First-principles data

Formula, Space group, Functional, Band gap calculated with the GLLB-SC functional [eV]
ZnSi5P, "P-3m1, No. 164", GLLB-SC, 0.40
RbTaMoSe2S2, "Pmm2, No. 25", GLLB-SC, 1.91